Simulation summary

a-SiO2 with a surface fluorine concentration of 4.1 at./nm², etch step (*O)2SiF2 + HF(g) + H2O(g) → (*O)SiF3 + *OH + H2O(g) (HF breaking the Si-O back bond, with H2O as the proton's relay), at the Si that starts bonded to F at 1.56, F at 1.58, O at 1.60 and O at 1.61 Å, whose 1.61 Å bond breaks, 1.45 nm² cell by r²SCAN+rVV10 (remark: one patch of a glass that a learned potential made; one site of one small amorphous model; the surface is metastable, as it has a lower form) → zero-point energy correction to the barrier relative to the adsorbed reactant 0.01 eV, ΔZPE (separated reactants → TS) 0.18 eV, zero-point energy correction to the co-adsorption energy of the two reactant molecules 0.17 eV, zero-point correction ΔE_ZPE to the energy of reaction from isolated reactants to isolated products 0.09 eV
otherwise clean silicon (001)-(2×1) surface, reaction H* + H* → H2(g) (recombinative desorption) at neighbouring atoms of two dimers in one row (Si-H and Si-H), 2.36 nm² cell by r²SCAN+rVV10 (remark: a bare dimer is flat rather than buckled in some state; the reference surface relaxed to a lower form) → zero-point energy difference between transition state and initial state -0.10 eV, difference in zero-point energy between the separated products and the reactant state (products minus reactant) -0.16 eV
bare monoclinic HfO2(-111), etch step *Hf + *OH + HBr(g) → *Hf-Br + H2O(g) (HBr turning OH into H2O; once the site has reacted with 1 HBr), 1.31 nm² cell by r²SCAN+rVV10 → ZPE correction to the activation energy from the adsorbed state -0.02 eV, ΔZPE of the transition state relative to the separated reactants 0.03 eV, ZPE correction to E_ads before reaction 0.05 eV
Ge(100)-(2×1), with one SH and one H on each dimer, and every SH on the same side of the row, reaction S-H* + MoO2Cl2 → S-MoO2Cl* + HCl (first ligand exchange), 1.28 nm² cell by r²SCAN+rVV10 → ZPE correction to the activation barrier, relative to the adsorbed state -0.10 eV, ZPE(TS) − ZPE(separated reactants) -0.06 eV, ZPE(adsorbed state before reaction) − ZPE(separated reactants) 0.04 eV, difference in zero-point energy between the separated products and the separated reactants (products minus reactants) -0.04 eV
Nb(110) with 4.9×10¹⁴ Cl/cm² on its terrace, etch step *NbOCl2 + *Cl → NbOCl3(g) (the Nb is an adatom, and takes Cl from the terrace), 1.23 nm² cell by r²SCAN+rVV10 (remark: the initial surface has a lower form) → ΔZPE‡ -0.01 eV, ZPE correction to the reaction energy toward the non-interacting products -0.01 eV
otherwise H-capped (000-1) surface of the 4H polytype of SiC, reaction H(g) + SiH3* → SiH2* + H2(g) (abstraction by a radical) at a surface C atom, a neighbouring C bears H, 0.98 nm² cell by r²SCAN+rVV10 (remark: the saddle may be that of another motion) → ZPE correction to the activation energy relative to the adsorbed state -0.01 eV, ΔZPE (separated reactants → transition state) 0.02 eV
Cu2O(100) with 5.6 bridging OH per nm² (a model of copper's native oxide), reaction C6H11O* + H* → C6H12O at a full inhibitor layer of 3-hexyne (bound by hexyne + H* → C6H11*; 2.8 per nm²), 1.43 nm² cell by r²SCAN+rVV10 → E_a(with ZPE) − E_a(without ZPE) -0.07 eV
clean InAs(110) surface, reaction Be (adatom) + In (top layer) → Be (top layer) + In (adatom) (an adatom's exchange into the top layer), 1.57 nm² cell by r²SCAN+rVV10 → zero-point energy difference between transition state and initial state -0.02 eV, zero-point energy correction to the reaction energy -0.01 eV
Si0.5Ge0.5(100) 2×1 with a single H bonded to each dimer atom, etch step (*Si)2(*SiH)GeH + H2O(g) → (*Si)(*SiH)GeH(OH) + *SiH (H2O breaking the Ge-Si back bond), at a site where one Ge atom starts bonded to H at 1.54, Si at 2.40, Si at 2.41, Si at 2.44 Å, 1.22 nm² cell by r²SCAN+rVV10 (remark: one random arrangement of the alloy) → ZPE correction to the activation energy from the adsorbed state -0.08 eV, ΔZPE of the transition state relative to the separated reactants -0.02 eV, ZPE correction to E_ads before reaction 0.06 eV, ΔE_ZPE for the reaction, from isolated reactants to product 0.00 eV
α-Al2O3(0001), hydroxylated, 15.3 bridging OH groups/nm², reaction O-AlMe(OiPr)* + O3 → O-Al(OiPr)(OOOMe)* (oxidant's insertion; following O-H* + AlMe2(OiPr) → O-AlMe(OiPr)* + CH4; the grafted Al is bonded to one O and one OH of the surface), 1.37 nm² cell by r²SCAN+rVV10 (remark: the saddle covers only a later part of the step; the saddle may be that of another motion) → zero-point correction to the activation barrier, from the start of the path 0.00 eV, ZPE(TS) − ZPE(separated reactants) -0.05 eV
Mo(110) with 0.9×10¹⁴ F/cm² on its terrace, etch step *MoF2 + *F → MoF3(g) (the Mo is an adatom, and takes F from the terrace), 1.12 nm² cell by r²SCAN+rVV10 → ΔZPE‡ -0.01 eV
clean silicon (001) 2×1 surface with one gallium atom in the nearest like top-layer site not bonded to the site, reaction GeH4(g) → GeH3* + H* (dissociative adsorption) at the two atoms of one dimer (bare Si and bare Si), 2.36 nm² cell by r²SCAN+rVV10 → ZPE correction to the activation barrier, relative to the adsorbed state 0.00 eV, ZPE(TS) − ZPE(separated reactants) 0.00 eV, ZPE(adsorbed state before reaction) − ZPE(separated reactants) 0.01 eV, change in zero-point energy from the separated reactants to the product 0.05 eV
fluorinated anatase TiO2(101) (10.3 F nm⁻²), ligand transfer F* + SiCl2(CH3)2 → Cl* + SiFCl(CH3)2, which hands Cl to a top Ti atom (originally bonded to 4 O and 2 F), 1.16 nm² cell by r²SCAN+rVV10 → ZPE correction to the activation energy from the adsorbed state 0.00 eV, ΔZPE of the transition state relative to the separated reactants 0.02 eV, ZPE correction to E_ads before reaction 0.02 eV, reaction ZPE change, ΔZPE_rxn (separated products minus separated reactants) 0.00 eV
clean GaP(110) surface, reaction AsH3(g) → AsH2* + H* (dissociative adsorption; AsH2 goes to the Ga atom and H to the P atom) at two bonded surface atoms (bare Ga and bare P), 1.25 nm² cell by r²SCAN+rVV10 → ZPE correction to the activation energy relative to the adsorbed state -0.10 eV, ΔZPE (separated reactants → transition state) -0.04 eV, change in zero-point energy upon adsorption, before any reaction 0.06 eV, zero-point correction to the reaction energy (from the separated reactants to the product) 0.05 eV
hydroxylated bixbyite In2O3(111), with 3.4 bridging OH per nm², reaction O-H* + O-ZnEt* → (O)2Zn* + C2H6 (later ligand exchange; following O-H* + ZnEt2 → O-ZnEt* + C2H6; the grafted Zn is bonded to one O and one OH of the surface), 1.78 nm² cell by r²SCAN+rVV10 (remark: the saddle covers only part of the step) → zero-point energy difference between transition state and initial state -0.10 eV
hydroxylated wurtzite ZnO(0001) with 5.6 bridging OH/nm², reaction O-H* + O-Sn(NMe2)3* → (O)2Sn(NMe2)2* + HNMe2 (later ligand exchange; following O-H* + Sn(NMe2)4 → O-Sn(NMe2)3* + HNMe2; the grafted Sn is bonded to one O and one OH of the surface), 1.08 nm² cell by r²SCAN+rVV10 (remark: the polar slab has an unscreened field) → zero-point energy difference between transition state and initial state -0.10 eV, difference in zero-point energy between the separated products and the reactant state (products minus reactant) 0.04 eV
bare copper (111) facet, etch step CH3Cl(g) → CH3 (on 3 Cu) + Cl (on 3 Cu) (CH3Cl breaking its C-Cl bond), 0.88 nm² cell by r²SCAN+rVV10 → ZPE correction to the activation energy from the adsorbed state -0.11 eV, ΔZPE of the transition state relative to the separated reactants -0.08 eV, ZPE correction to E_ads before reaction 0.02 eV, ΔE_ZPE for the reaction, from isolated reactants to product -0.07 eV
clean Ge(001)-2×1, reaction As (adatom) + Ge (top layer) → As (top layer) + Ge (adatom) (an adatom's exchange into the top layer), 2.56 nm² cell by r²SCAN+rVV10 → zero-point energy difference between transition state and initial state -0.01 eV, zero-point energy correction to the reaction energy 0.00 eV
clean GaAs(001) with α-type c(4×4) reconstruction, reaction PH3(g) → PH2* + H* (dissociative adsorption; PH2 goes to the Ga atom and H to the As atom) at the two atoms of one dimer (bare Ga and bare As), the dimer is the middle one of its block, 1.28 nm² cell by r²SCAN+rVV10 → ZPE correction to the activation barrier, relative to the adsorbed state -0.12 eV, ZPE(TS) − ZPE(separated reactants) -0.04 eV, ZPE(adsorbed state before reaction) − ZPE(separated reactants) 0.08 eV, change in zero-point energy from the separated reactants to the product 0.03 eV
pristine β-Si3N4(0001), etch step *NH + HBr(g) → Br (on 1 Si) + *NH-H (HBr splitting its H-Br bond; once the site has reacted with 1 HBr), 1.50 nm² cell by r²SCAN+rVV10 (remark: the surface is metastable, as it has a lower form) → zero-point energy correction to the barrier relative to the adsorbed reactant -0.01 eV, ΔZPE (separated reactants → TS) 0.04 eV, ΔE_ZPE of adsorption into the pre-reaction state 0.05 eV, ΔZPE_rxn (separated reactants → product) 0.19 eV